Computed values

| Formula | Symmetry | Method | Result |
|---|---|---|---|
| La3GaI3 | I4132 | r²SCAN+rVV10 | V$_{zz}$(La) 6.84 ×10²¹ V/m²; La quadrupolar asymmetry parameter η$_{Q}$ 0.45; absolute value of eQV_zz/h at the lanthanum nucleus 34.1 MHz; highest ν$_{NQR}$(La) 7.15 MHz; V$_{zz}$(Ga) 0.30 ×10²¹ V/m²; Ga quadrupolar asymmetry parameter η$_{Q}$ 0.00 |
| CaAu2Al2 | I4/mmm | r2SCAN | V$_{zz}$(Ca) 1.93 ×10²¹ V/m²; Ca quadrupolar asymmetry parameter η$_{Q}$ 0.00; absolute value of eQV_zz/h at the calcium nucleus 1.90 MHz; highest ν$_{NQR}$(Ca) 0.407 MHz; V$_{zz}$(Al) -0.46 ×10²¹ V/m²; Al quadrupolar asymmetry parameter η$_{Q}$ 0.00 |
| tetragonal CsRb$_{2}$NpF$_{8}$ | I-4m2 | r²SCAN+U | cell volume per atom 20.1 Å³/atom |
| Cs2Mg5Pb3 | I4/mmm | HSE06 | calculated E$_{gap}$ 0.00 eV |
| BiSnSbO6 | P-31c | r²SCAN shifted to the HSE06 gap | photon energy hν at the 1 per micron onset of direct absorption 3.89 eV; calculated absorption threshold measured from the band-gap energy 0.45 eV; photon energy hν at the 10 per micron onset of direct absorption 4.46 eV; absorption coefficient at 589 nm from direct transitions 0.00 per μm; ideal solar cell efficiency for a 0.5 μm thick absorber with direct absorption only 0.1 % |
| monoclinic C$_{9}$H$_{6}$CoN$_{6}$O$_{2}$ | C2/m | r²SCAN+rVV10 | D$_{calc}$ 1.92 g/cm³ |
| monoclinic Ba$_{2}$AsN$_{2}$ | C2/m | HSE06 | largest sphere-integrated N moment magnitude 0.14 μ_B |
| cubic LuMgAu$_{2}$ | Fm-3m | r2SCAN | DOS at the Fermi level 0.42 per eV per atom |